First-principles data

TiCs2IBr5 [I4mm] by r²SCAN+rVV10 => volume per atom 35 Å3/atom
LaSb (lanthanum antimonide) [P4/mmm] by r²SCAN+rVV10 => unscreened free-carrier plasma energy ħω_p 3.58 eV, minimum unscreened ħω_p over polarizations 2.33 eV, energy of the lowest plasmon mode 9.94 eV, opaque-surface solar absorptance α_sol 49 %, visible light transmittance of a 10 nm film 26 %, hyperbolic window width 0.27 eV